Formula & Space group & System & Theory & Remark & Result \\
\hline
ilmenite-type NiO₃Ti & - & Sc_Ni center, doped with 25% scandium & r²SCAN & not the ground state & net μ_spin per cell 5 Bohr magnetons; maximum local spin moment 1.574 Bohr magnetons \\
Ge₃Hf₃N₈ & C2, No. 5 & Ga_Ge center (site 1 of 2), 1 out of 6 & AM05 & - & net μ_spin per cell 0.984 Bohr magnetons; maximum local spin moment 0.139 Bohr magnetons \\
KLaNaNbO₅ & P4/nmm, No. 129 & Hf_Nb center, 1 out of 4 & optPBE-vdW & - & net μ_spin per cell 1 Bohr magnetons; maximum local spin moment 0.080 Bohr magnetons \\
Cd2ZnSSe2 & Pm & neutral Cd vacancy (site 2 of 4), 48-atom cell & r²SCAN & doubtful: the moment doesn't fit the electron count, so bands are partly filled on this k-mesh & net μ_spin per cell 1.226 Bohr magnetons; maximum local spin moment 0.205 Bohr magnetons \\
4H-SZn & - & Rh_Zn center (site 2 of 2), 1 out of 16 & mBEEF & - & net μ_spin per cell 3 Bohr magnetons; maximum local spin moment 1.861 Bohr magnetons \\
GeO₈Si₂Zn₂ & C2/m, No. 12 & Sb_Si center, doped with 16.7% antimony & r²SCAN & - & net μ_spin per cell 1 Bohr magnetons; maximum local spin moment 0.212 Bohr magnetons \\
AlInN₄ScY & Cm, No. 8 & C_N center (next to 2 Al, 1 In, 1 Sc and 2 Y), 1 out of 16 & GGA-PBEsol & - & net μ_spin per cell 0.997 Bohr magnetons; maximum local spin moment 0.238 Bohr magnetons \\
cubic CdO2 & Pa-3 & N substituting for O, 1 in 16 & r²SCAN & - & net μ_spin per cell 1 Bohr magnetons; maximum local spin moment 0.395 Bohr magnetons \\
AlGdO₃ & Imma, No. 74 & N_O center (5-fold site), 1 out of 24 & Hartree-Fock & - & net μ_spin per cell 57 Bohr magnetons; maximum local spin moment 7.050 Bohr magnetons \\
cooperite (PtS) & - & Sn_S center, 1 out of 16 & optB86b-vdW & doubtful: the moment doesn't fit the electron count, so bands are partly filled on this k-mesh & net μ_spin per cell 1.156 Bohr magnetons; maximum local spin moment 0.181 Bohr magnetons \\
beta-BeO & - & Pt_Be center, doped with 12.5% platinum & rev-vdW-DF2 & - & net μ_spin per cell 1.997 Bohr magnetons; maximum local spin moment 1.133 Bohr magnetons \\
Ca₂CoPt₃Si₄ & P4̄m2, No. 115 & neutral Co_Si center (site 2 of 3), 30 atoms/cell & BEEF-vdW & doubtful & net μ_spin per cell 3.454 Bohr magnetons \\
chalcopyrite As₂MgSi & - & Au_Si center, doped with 6.25% gold & HLE17 & doubtful: the moment doesn't fit the electron count, so bands are partly filled on this k-mesh & net μ_spin per cell 2.019 Bohr magnetons; maximum local spin moment 0.223 Bohr magnetons \\
Zr2TiSiO8 & Cmm2 & Sb substituting for Ti, 1 in 4 & r²SCAN+D3(BJ)-ATM & - & net μ_spin per cell 1 Bohr magnetons; maximum local spin moment 0.596 Bohr magnetons \\
Sc3In3Ga2N8 & P2/m & neutral In vacancy (site 2 of 2), 32-atom cell & LDA (VWN) & doubtful: the moment doesn't fit the electron count, so bands are partly filled on this k-mesh & net μ_spin per cell 0.850 Bohr magnetons; maximum local spin moment 0.103 Bohr magnetons \\
FeIK₂O₆ & Fm3̄m, No. 225 & neutral Heᵢ center, 40 atoms/cell & AM05+U & not the ground state & net μ_spin per cell 20 Bohr magnetons; maximum local spin moment 4.221 Bohr magnetons \\